Q: What does r2SCAN+U give for Ca1 Cr1 O8 P2 Sr1 (#2) (remark: without scattering by spins)?
A: The r2SCAN+U phonon thermal conductivity in the a direction at 300 K from Boltzmann transport theory is 1.99 W/m·K, the lattice contribution to the thermal conductivity along b at 300 K (Peierls–Boltzmann equation, r2SCAN with a Hubbard U correction) is 1.96 W/m·K, the c-axis lattice thermal conductivity at 300 K from the Boltzmann transport equation with r2SCAN+U is 2.04 W/m·K, the largest principal value of the r2SCAN+U BTE lattice thermal conductivity tensor at 300 K is 2.45 W/m·K and the average lattice thermal conductivity of the isotopically pure crystal at 300 K (BTE, r2SCAN+U) is 2.03 W/m·K.